Simulation summary

At the harmonic transition-state theory on RPBE//rev-vdW-DF2 level, the loss of one F atom from adsorbed CH3F to the Al/Ru-terminated RuAl(110) surface, leaving CH3* and F* (remark: the saddle is mainly another motion than the bond's breaking; further bonds break past the saddle; the reactant is unbound in this method, so this means little) shows a log10 of the forward rate constant in s⁻¹ at 200 °C of 6.4, a log10 of the forward rate constant in s⁻¹ at 300 °C of 7.4 and a log10 of the forward rate constant in s⁻¹ at 400 °C of 8.1.
At the r²SCAN level, an N atom (bonded to 3 Ta at 2.06 to 2.68 Å and 2 Hf at 2.10 to 2.15 Å; 0.8 Å from the defect's centre; 1.5 Å into the monoclinic HfO2(001) from the electrode's outer plane) at an O vacancy (1.9 Å into the monoclinic HfO2(001) from the electrode's outer plane) in a stack of monoclinic HfO2(001) between TaN(001) electrodes (remark: one small model of the interface; the stack has a lower, rebuilt form; atoms move off their sites) shows a net atomic charge of N from Bader analysis of the ground state of -1.73 e and a number of extra electrons on the core-ionised atom in bands within approximately 1 eV of the Fermi level of 0.00.
At the DD-PBE0 on HSE06 geometries level, substitutional Rh on the Zr site (Rh_{Zr}) in monoclinic ZrO2 (charge 0, spin 1/2, about C1 symmetry, nucleus: Zr with 7 O at 2.07 to 2.27 Å, 3.61 Å from the atom with the most spin) (remark: hardly checked against measurements for such a metal; the isotropic part is numerically unsure by about 3 MHz; the isotropic part lacks core polarization) shows an isotropic ⁹¹Zr HFCC of -3.78 MHz.
At the LAK on r2SCAN geometries level, a Zn atom (neighbours O at 1.94, 1.95, 2.01, 2.35 and 2.41 Å; nearest metal Zn at 3.00 Å; 2.47 Å from the defect) at interstitial H (charge +1; as a hydroxyl; nearest metals Zn at 2.4 Å, Zn at 2.5 Å, Zn at 2.5 Å, In at 2.6 Å and Zn at 2.6 Å) in amorphous oxide of In and Zn in the atomic ratio 1:2 (remark: such values missed their lab check; a learned potential made the glass) shows an electric quadrupole interaction constant C_Q(⁶⁷Zn) of 39.6 MHz and an electric field gradient asymmetry parameter of 0.27.
According to HSE06-D3//r2SCAN+rVV10, TaCl5 adsorbed on hydroxylated wurtzite ZnO(10-10), with 3.0 terminal OH, 3.0 bridging OH and 3.0 H2O per nm² (coverage 0.75 per nm², intact) (remark: not checked against measurements; a bond of the surface opens) has an E_slab+ads − E_slab − E_ads,free of -2.71 eV.
According to HSE06 ΔSCF on r2SCAN geometries, a Ga atom (with a share of the trapped electrons; neighbours O at 1.90, 1.94 and 2.16 Å; nearest metal Ga at 2.62 Å; 3.17 Å from the defect) at interstitial H (charge -1; as a hydroxyl; nearest metals Ga at 2.5 Å, In at 2.6 Å, Ga at 2.8 Å, In at 2.9 Å and Ga at 2.9 Å) in amorphous In-Ga oxide (In:Ga = 1:2) (remark: not checked against measurements; a learned potential made the glass; metals trap two of the electrons, and in HSE06 such forms are almost never as stable as charge +1; includes a lasting rearrangement of the glass; without the cell's charged background, about 0.2 eV higher per unit of positive charge) has a ΔEB(Ga 2p) with respect to the pristine-film Ga average of -0.47 eV.
At the PBEsol ΔSCF on r2SCAN geometries level, substitutional Zr on the In site neighboring F in an interstitial position (Zr_{In}–F_{i}) in bixbyite In2O3 in Ia-3 (charge 0, on the In site with 6 O at 2.13 to 2.23 Å, atom: F with 1 Zr at 2.12 Å, 3 In at 2.21 to 2.73 Å and 6 O at 2.36 to 2.68 Å, part of the defect) (remark: such values missed their lab check, which had only other elements) shows a F 1s core-level binding energy shift relative to substitutional F on the O site in charge state +1 of -1.09 eV.
According to HSE06-D3(BJ)//r2SCAN+rVV10, the reaction Sn* + 4 F* + 3 Hdmae(g) → Sn vacancy + SnF(dmae)3(g) + 3 HF(g) (dmae = 2-dimethylaminoethoxide) at a top Sn atom (originally bonded to 6 F) on (001)-oriented SnF4 surface (1.65 nm^2 surface supercell) (remark: r2SCAN+rVV10 missed its lab check on which materials etch) has an overall reaction energy per atom removed of 3.39 eV.
According to r²SCAN, an O atom (bonded to 2 In, 1 Ga and 1 Zn; 3.54 Å from the defect) at interstitial H (charge -1; as a hydroxyl; nearest metals Zn at 2.5 Å, Zn at 2.6 Å, In at 2.8 Å, Ga at 3.0 Å and In at 3.2 Å) in amorphous mixed oxide of indium, gallium and zinc in the atomic proportions 2:1:3 (remark: not checked against measurements; a learned potential made the glass; it may ionize in a larger cell; metals trap two of the electrons, and in HSE06 such forms are almost never as stable as charge +1; includes a lasting rearrangement of the glass; without the cell's charged background, about 0.2 eV higher per unit of positive charge; with the core hole its sign may differ) has an initial-state contribution to the O 1s binding energy shift from the average over O atoms in the defect-free film of 0.48 eV and a change in the atom's initial-state O 1s binding energy on introducing the defect of 0.16 eV.
According to PBEsol on HSE06 geometries, substitutional F on the O site neighboring substitutional Ti on the Mg site (F_{O}–Ti_{Mg}) in MgO (charge 0, spin 3/2, about Cs symmetry, nucleus: Ti with 5 O at 2.22 to 2.23 Å and 1 F at 2.28 Å, part of the defect and with the most spin) (remark: transition-metal guests' couplings missed their lab check; the orbital term is left out, and may be large) has a ⁴⁷Ti anisotropic hyperfine coupling b (A∥ = a + 2b) of -0.69 MHz.
According to PBEsol on HSE06 geometries, substitutional B on the Si site neighboring substitutional F on the C site (B_{Si}–F_{C}) in 4H-SiC in P63mc (4H polytype, charge +1, spin 1/2, on the hexagonal site of Si and the quasi-cubic site of C, about C1 symmetry, nucleus: Si with 4 C at 1.89 to 1.92 Å, 3.11 Å from the atom with the most spin) (remark: this charge is never the stable one; the isotropic part lacks core polarization) has a ²⁹Si a_iso of -109 MHz and an anisotropic part b of the silicon-29 hyperfine interaction (where A∥ = a + 2b) of -0.89 MHz.
At the PBEsol on HSE06 geometries level, substitutional Ta on the Al site (Ta_{Al}) in alpha-Al2O3 in R-3c (charge -3, spin 1/2, about C1 symmetry, nucleus: Al with 5 O at 1.82 to 2.10 Å, 2.52 Å from the atom with the most spin) (remark: this charge is never the stable one) shows a ²⁷Al quadrupolar coupling constant of -8.64 MHz and a site spin magnetisation (Voronoi-cell integration) of 0.042 electrons.
According to r²SCAN, h-BN-like AlN with 4.17% Sb substitution on the cation sublattice, layers constrained to be planar (relaxed lattice parameters and positions (zero stress), one Al46Sb2N48 SQS, no configurational averaging) (remark: not checked against measurements) has a cell parameter a of 3.322 Å and a c-axis lattice parameter of 4.200 Å.
At the r2SCAN on r2SCAN+rVV10 geometries level, a C atom (bonded to O and 2 C; one of 2 alike) of intact adsorbed acetylacetone (enol) on hydroxyl-covered anatase TiO2(001) with a terminal OH density of 4.7 × 10¹⁴ cm⁻² (at a coverage of 0.78/nm²) (remark: the real surface's full reconstruction is left out; less sure, as electrons probably drifted into a level that the hole pulls down) shows a QTAIM charge of C in the presence of the core hole, including the hole's charge of -0.34 e and an adsorbate Bader electron gain in the core-hole state (overstates charge transfer) of 0.15.
According to HISS, an As vacancy with added NH near the interface of Al2O3 on cation-terminated In0.5Ga0.5As(001) (2.0 Å into the In0.5Ga0.5As from interface 1, the upper cation-terminated (001) face of In0.5Ga0.5As against Al2O3) (remark: one site in one model; one charge is only metastable; the same calculation in HSE06 missed its lab check) has an E(+1/0) − EV, with EV of In0.5Ga0.5As of 1.53 eV, an E(+1/-1) − EV, with EV of In0.5Ga0.5As of 1.30 eV and an E(0/-1) − EV, with EV of In0.5Ga0.5As of 1.06 eV.
According to r2SCAN+rVV10, one Sr atom on suspended single-layer 1H-MoSe2 with a vacancy cluster of one Mo plus three nearest-neighbour Se atoms, cut from the top face (remark: not checked against measurements; leaving the opening costs more) has an energy barrier for penetration through the sheet from above, measured from the landing site of 1.18 eV, an energy barrier for penetration through the sheet from below, measured from the landing site of 1.26 eV and an out-of-plane migration barrier through the layer, starting at the deepest site of 1.49 eV.